Simulation summary

compound & symmetry & case & method & result \\
\hline
silver chromium selenide AgCrSe$_2$ & R3m, #160 & - & r²SCAN+rVV10 & volumetric mass density 6.33 g cm⁻³; signed distance to the hull of all other phases (positive above) 1 meV/atom; crystal binding energy relative to isolated atoms 3.65 eV atom⁻¹ \\
lithium vanadium oxide LiV$_7$O$_{16}$ & Pm, #6 & - & r2SCAN meta-GGA & volumetric mass density 3.80 g cm⁻³; signed distance to the hull of all other phases (positive above) 38 meV/atom; crystal binding energy relative to isolated atoms 5.87 eV atom⁻¹; D(E$_F$) 0.16 per eV per atom \\
Cu3Ga & Fm-3m & - & r2SCAN meta-GGA & volumetric mass density 8.91 g cm⁻³; signed distance to the hull of all other phases (positive above) 20 meV/atom; crystal binding energy relative to isolated atoms 3.71 eV atom⁻¹; D(E$_F$) 0.26 per eV per atom \\
potassium palladium selenide K$_4$Pd$_3$Se$_2$ & P$\bar{3}$m1, #164 & - & r2SCAN meta-GGA & volumetric mass density 4.44 g cm⁻³; signed distance to the hull of all other phases (positive above) 157 meV/atom; crystal binding energy relative to isolated atoms 3.02 eV atom⁻¹ \\
lanthanum thorium protactinium sulfide La$_2$Th$_6$PaS$_{10}$ & C2/m, #12 & - & r2SCAN meta-GGA & volumetric mass density 7.87 g cm⁻³; signed distance to the hull of all other phases (positive above) 45 meV/atom; crystal binding energy relative to isolated atoms 6.28 eV atom⁻¹; D(E$_F$) 0.62 per eV per atom \\
Ir$_2$Si$_3$S$_3$ & R$\bar{3}$, #148 & - & r²SCAN+rVV10 & volumetric mass density 6.93 g cm⁻³; signed distance to the hull of all other phases (positive above) -1 meV/atom; crystal binding energy relative to isolated atoms 5.59 eV atom⁻¹ \\
nickel indium silicide Ni$_2$InSi$_2$ & I4/mmm, #139 & - & r²SCAN+rVV10 & volumetric mass density 6.58 g cm⁻³; signed distance to the hull of all other phases (positive above) 251 meV/atom; crystal binding energy relative to isolated atoms 4.56 eV atom⁻¹; D(E$_F$) 0.45 per eV per atom \\
barium copper oxide BaCu$_2$O$_4$ & P2/m, #10 & - & r2SCAN meta-GGA & volumetric mass density 4.96 g cm⁻³; signed distance to the hull of all other phases (positive above) 34 meV/atom; crystal binding energy relative to isolated atoms 4.44 eV atom⁻¹ \\
copper gold silicide Cu$_{11}$Au$_7$Si$_2$ & Cm, #8 & - & r2SCAN meta-GGA & volumetric mass density 12.92 g cm⁻³; D(E$_F$) 0.292 per eV per atom \\
strontium zirconium oxide Sr$_6$ZrO$_8$ & Fm$\bar{3}$m, #225 & - & r2SCAN meta-GGA & volumetric mass density 4.74 g cm⁻³; signed distance to the hull of all other phases (positive above) 19 meV/atom; crystal binding energy relative to isolated atoms 5.77 eV atom⁻¹ \\
Dy$_{12}$Si$_{12}$O$_{41}$ & C2/m, #12 & - & r2SCAN meta-GGA & volumetric mass density 5.73 g cm⁻³ \\
scandium rhenium aluminum boride ScRe$_3$Al$_6$B$_2$ & P6/mmm, #191 & - & r2SCAN meta-GGA & volumetric mass density 7.80 g cm⁻³; crystal binding energy relative to isolated atoms 5.24 eV atom⁻¹; D(E$_F$) 0.387 per eV per atom \\
Ga$_2$(NH$_2$)F$_5$ & C2, #5 & - & r2SCAN meta-GGA & volumetric mass density 4.23 g cm⁻³; signed distance to the hull of all other phases (positive above) 16 meV/atom; crystal binding energy relative to isolated atoms 4.05 eV atom⁻¹ \\
Li$_5$Ba$_6$Cu$_5$MgGe$_4$Si$_2$S$_{24}$ & P2, #3 & - & r2SCAN meta-GGA & volumetric mass density 3.60 g cm⁻³; signed distance to the hull of all other phases (positive above) 41 meV/atom; crystal binding energy relative to isolated atoms 4.18 eV atom⁻¹ \\
hafnium titanium oxide HfTi$_4$O$_{10}$ & P$\bar{4}$2$_1$m, #113 & - & r2SCAN meta-GGA & volumetric mass density 5.41 g cm⁻³; crystal binding energy relative to isolated atoms 6.96 eV atom⁻¹ \\
yttrium copper telluride Y$_5$CuTe$_4$ & I4/m, #87 & - & r²SCAN+rVV10 & volumetric mass density 6.03 g cm⁻³; signed distance to the hull of all other phases (positive above) 33 meV/atom; crystal binding energy relative to isolated atoms 4.89 eV atom⁻¹; D(E$_F$) 0.32 per eV per atom \\
Cu$_2$SiO$_3$ & Immm, #71 & - & r2SCAN meta-GGA & volumetric mass density 3.35 g cm⁻³; signed distance to the hull of all other phases (positive above) 135 meV/atom; crystal binding energy relative to isolated atoms 5.13 eV atom⁻¹ \\
zinc tantalum nitride ZnTa$_2$N$_4$ & Fd$\bar{3}$m, #227 & - & r2SCAN meta-GGA & volumetric mass density 9.66 g cm⁻³; signed distance to the hull of all other phases (positive above) 30 meV/atom; crystal binding energy relative to isolated atoms 6.21 eV atom⁻¹ \\
NaTa(BO$_3$)$_2$ & R$\bar{3}$, #148 & - & r²SCAN+rVV10 & volumetric mass density 4.99 g cm⁻³; signed distance to the hull of all other phases (positive above) 29 meV/atom; crystal binding energy relative to isolated atoms 6.68 eV atom⁻¹ \\
Ti5Fe4Hg2 & I4/mmm & - & r2SCAN meta-GGA & volumetric mass density 8.58 g cm⁻³; crystal binding energy relative to isolated atoms 4.06 eV atom⁻¹; D(E$_F$) 0.73 per eV per atom \\
RbAu5 & P6/mmm & - & r2SCAN meta-GGA & volumetric mass density 13.47 g cm⁻³; crystal binding energy relative to isolated atoms 3.19 eV atom⁻¹; D(E$_F$) 0.223 per eV per atom \\
Nb$_3$Se$_8$Cl$_4$ & P$\bar{1}$, #2 & - & r²SCAN+rVV10 & volumetric mass density 4.72 g cm⁻³; signed distance to the hull of all other phases (positive above) 22 meV/atom; crystal binding energy relative to isolated atoms 4.12 eV atom⁻¹ \\
intermetallic Re$_3$Pd & P6$_3$/mmc, #194 & NSP calculation & r2SCAN meta-GGA & volumetric mass density 18.96 g cm⁻³; crystal binding energy relative to isolated atoms 6.74 eV atom⁻¹; D(E$_F$) 0.347 per eV per atom \\
pyrochlore Lu$_2$Mn$_2$O$_7$ & - & - & r²SCAN+U & volumetric mass density 8.04 g cm⁻³; signed distance to the hull of all other phases (positive above) -66 meV/atom \\